Calculated properties

Q: What does r2SCAN+U give for K2Ni2Mo3O12 (space group P21/c)?
A: The electron occupation of the 2p subshell per oxygen atom is 4.9 and the centroid of the occupied O 2p PDOS (E_VBM = 0) is -2.44 eV.

Q: What does DFT (r2SCAN) give for IrFe3La2Ge4 (space group P-4m2, #115)?
A: The electron occupation of the 5d subshell per lanthanum atom is 2.2, the band center ε_5d − EF of occupied La states is -2.71 eV, the electron occupation of the 4f subshell per lanthanum atom is 0.2, the band center ε_4f − EF of occupied La states is -1.94 eV, the electron occupation of the 3d subshell per iron atom is 6.7 and the band center ε_3d − EF of occupied Fe states is -2.73 eV.

Task: estimate the DFT (r2SCAN) result for Ga4Cu3IrLa2 (space group P-4m2, #115).
Answer: electron occupation of the 5d subshell per lanthanum atom 2.2, band center ε_5d − EF of occupied La states -2.50 eV, electron occupation of the 4f subshell per lanthanum atom 0.2, band center ε_4f − EF of occupied La states -1.79 eV, electron occupation of the 5d subshell per iridium atom 8.1 and band center ε_5d − EF of occupied Ir states -2.65 eV

Q: What does r2SCAN+rVV10 give for BiAu2Sb3 (space group R-3, #148)?
A: The electron occupation of the 5d subshell per gold atom is 9.5, the band center ε_5d − EF of occupied Au states is -5.41 eV, the electron occupation of the 6s subshell per bismuth atom is 1.9, the band center ε_6s − EF of occupied Bi states is -11.05 eV, the electron occupation of the 6p subshell per bismuth atom is 3.2 and the band center ε_6p − EF of occupied Bi states is -3.10 eV.

Q: What does DFT (r2SCAN) give for GaCo3Nd3 (space group Cmcm, #63)?
A: The electron occupation of the 5d subshell per neodymium atom is 2.3, the band center ε_5d − EF of occupied Nd states is -1.88 eV, the electron occupation of the 3d subshell per cobalt atom is 7.8, the band center ε_3d − EF of occupied Co states is -2.15 eV, the electron occupation of the 4s subshell per gallium atom is 1.2 and the band center ε_4s − EF of occupied Ga states is -6.81 eV.

Q: What does DFT (r2SCAN) give for Ga4Ni2Co (space group I4/mmm, #139)?
A: The electron occupation of the 3d subshell per cobalt atom is 7.9, the band center ε_3d − EF of occupied Co states is -2.27 eV, the electron occupation of the 3d subshell per nickel atom is 8.9, the band center ε_3d − EF of occupied Ni states is -2.36 eV, the electron occupation of the 4s subshell per gallium atom is 1.1 and the band center ε_4s − EF of occupied Ga states is -7.55 eV.

Task: estimate the DFT (r2SCAN) result for Li3NaGeO4 (space group I41/a, #88).
Answer: electron occupation of the 4s subshell per germanium atom 0.5, centroid of the occupied Ge 4s PDOS (E_VBM = 0) -5.90 eV, electron occupation of the 4p subshell per germanium atom 1.0, centroid of the occupied Ge 4p PDOS (E_VBM = 0) -3.16 eV, electron occupation of the 2p subshell per oxygen atom 5.2 and centroid of the occupied O 2p PDOS (E_VBM = 0) -1.45 eV

Q: What does DFT (r2SCAN) give for ScLa2BaO5 (space group Immm, #71)?
A: The electron occupation of the 5p subshell per barium atom is 5.9, the band center ε_5p − EF of occupied Ba states is -14.55 eV, the electron occupation of the 5d subshell per lanthanum atom is 1.4, the band center ε_5d − EF of occupied La states is -4.88 eV, the electron occupation of the 4f subshell per lanthanum atom is 0.2 and the band center ε_4f − EF of occupied La states is -4.23 eV.

Q: What does DFT (r2SCAN) give for Al5Rh3La2 (space group Ibam, #72)?
A: The electron occupation of the 5d subshell per lanthanum atom is 2.2, the band center ε_5d − EF of occupied La states is -2.32 eV, the electron occupation of the 4f subshell per lanthanum atom is 0.2, the band center ε_4f − EF of occupied La states is -1.71 eV, the electron occupation of the 4d subshell per rhodium atom is 8.4 and the band center ε_4d − EF of occupied Rh states is -2.52 eV.

Q: What does DFT (r2SCAN) give for InIr2RhMg2Y3 (space group Amm2, #38)?
A: The electron occupation of the 5s subshell per indium atom is 1.2, the band center ε_5s − EF of occupied In states is -6.28 eV, the electron occupation of the 5p subshell per indium atom is 2.3 and the band center ε_5p − EF of occupied In states is -3.02 eV.

Task: estimate the DFT (r2SCAN) result for LaNiRh (space group P-6m2).
Answer: electron occupation of the 5d subshell per lanthanum atom 2.1, band center ε_5d − EF of occupied La states -2.28 eV, electron occupation of the 4f subshell per lanthanum atom 0.2, band center ε_4f − EF of occupied La states -1.57 eV, electron occupation of the 3d subshell per nickel atom 8.8 and band center ε_3d − EF of occupied Ni states -1.63 eV

Task: estimate the r2SCAN+U result for VMnCa2O7 (space group Cm, #8).
Answer: electron occupation of the 3d subshell per manganese atom 4.8, centroid of the occupied Mn 3d PDOS (E_VBM = 0) -4.30 eV, electron occupation of the 3d subshell per vanadium atom 2.9, centroid of the occupied V 3d PDOS (E_VBM = 0) -3.58 eV, electron occupation of the 2p subshell per oxygen atom 4.9 and centroid of the occupied O 2p PDOS (E_VBM = 0) -2.61 eV

Q: What does DFT (r2SCAN) give for Sn2PtRuTa2 (space group I-42d, #122)?
A: The electron occupation of the 5d subshell per tantalum atom is 3.8, the centroid of the occupied Ta 5d PDOS (E_VBM = 0) is -2.04 eV, the electron occupation of the 4d subshell per ruthenium atom is 7.4, the centroid of the occupied Ru 4d PDOS (E_VBM = 0) is -2.26 eV, the electron occupation of the 5d subshell per platinum atom is 8.8 and the centroid of the occupied Pt 5d PDOS (E_VBM = 0) is -4.30 eV.

Q: What does DFT (r2SCAN) give for TaInLi4O6 (space group C2, #5)?
A: The electron occupation of the 5s subshell per indium atom is 0.5, the centroid of the occupied In 5s PDOS (E_VBM = 0) is -4.85 eV, the electron occupation of the 5p subshell per indium atom is 0.7, the centroid of the occupied In 5p PDOS (E_VBM = 0) is -3.16 eV, the electron occupation of the 5d subshell per tantalum atom is 2.4 and the centroid of the occupied Ta 5d PDOS (E_VBM = 0) is -3.44 eV.

Q: What does DFT (r2SCAN) give for La2Ru3Sn5 (space group Ibam)?
A: The electron occupation of the 5s subshell per tin atom is 1.3, the band center ε_5s − EF of occupied Sn states is -7.72 eV, the electron occupation of the 5p subshell per tin atom is 2.5 and the band center ε_5p − EF of occupied Sn states is -3.03 eV.

Task: estimate the DFT (r2SCAN) result for Sc3Hf3FeTe2 (space group Amm2).
Answer: electron occupation of the 3d subshell per scandium atom 2.0, band center ε_3d − EF of occupied Sc states -1.69 eV, electron occupation of the 5d subshell per hafnium atom 3.2, band center ε_5d − EF of occupied Hf states -1.80 eV, electron occupation of the 3d subshell per iron atom 6.8 and band center ε_3d − EF of occupied Fe states -2.19 eV

Task: estimate the DFT (r2SCAN) result for Sn7Ag4Sr3 (space group C2/m, #12).
Answer: electron occupation of the 4d subshell per silver atom 9.8, band center ε_4d − EF of occupied Ag states -5.20 eV, electron occupation of the 5s subshell per tin atom 1.6, band center ε_5s − EF of occupied Sn states -7.22 eV, electron occupation of the 5p subshell per tin atom 3.1 and band center ε_5p − EF of occupied Sn states -2.69 eV

Q: What does DFT (r2SCAN) give for Sn5Fe3Mn2Cu10S20 (space group I222, #23)?
A: The electron occupation of the 3d subshell per copper atom is 9.7, the centroid of the occupied Cu 3d PDOS (E_VBM = 0) is -1.92 eV, the electron occupation of the 3d subshell per manganese atom is 5.3, the centroid of the occupied Mn 3d PDOS (E_VBM = 0) is -3.17 eV, the electron occupation of the 3d subshell per iron atom is 6.4 and the centroid of the occupied Fe 3d PDOS (E_VBM = 0) is -3.06 eV.

Q: What does r2SCAN+rVV10 give for Bi4La3Ca (space group Pm-3m, #221)?
A: The electron occupation of the 5d subshell per lanthanum atom is 2.0, the electron occupation of the 4f subshell per lanthanum atom is 0.2, the band center ε_4f − EF of occupied La states is -0.68 eV, the electron occupation of the 6s subshell per bismuth atom is 1.7, the band center ε_6s − EF of occupied Bi states is -9.74 eV and the electron occupation of the 6p subshell per bismuth atom is 4.0.

Task: estimate the DFT (r2SCAN) result for Zn3Mn4Cr2N3 (space group C2/c, #15).
Answer: electron occupation of the 2p subshell per nitrogen atom 4.4 and band center ε_2p − EF of occupied N states -5.42 eV

Task: estimate the DFT (r2SCAN) result for Al2AuIr2FeTi2 (space group P-4m2, #115).
Answer: electron occupation of the 5d subshell per gold atom 9.5, band center ε_5d − EF of occupied Au states -6.02 eV, electron occupation of the 3p subshell per aluminum atom 2.5 and band center ε_3p − EF of occupied Al states -4.14 eV

Q: What does DFT (r2SCAN) give for TiAg2I6O18 (space group R-3, #148)?
A: The electron occupation of the 2p subshell per oxygen atom is 4.9 and the centroid of the occupied O 2p PDOS (E_VBM = 0) is -2.79 eV.

Task: estimate the r2SCAN+rVV10 result for C14H11KO4 (space group C2/c).
Answer: electron occupation of the 3p subshell per potassium atom 6.0, centroid of the occupied K 3p PDOS (E_VBM = 0) -11.34 eV, electron occupation of the 1s subshell per hydrogen atom 0.7, centroid of the occupied H 1s PDOS (E_VBM = 0) -5.40 eV, electron occupation of the 2p subshell per carbon atom 2.7 and centroid of the occupied C 2p PDOS (E_VBM = 0) -4.24 eV

Q: What does r2SCAN+U give for PuZnAcO6 (space group P312, #149)?
A: The electron occupation of the 3d subshell per zinc atom is 9.9, the centroid of the occupied Zn 3d PDOS (E_VBM = 0) is -4.45 eV, the electron occupation of the 6d subshell per actinium atom is 0.9, the centroid of the occupied Ac 6d PDOS (E_VBM = 0) is -2.68 eV, the electron occupation of the 5f subshell per actinium atom is 0.4 and the centroid of the occupied Ac 5f PDOS (E_VBM = 0) is -2.02 eV.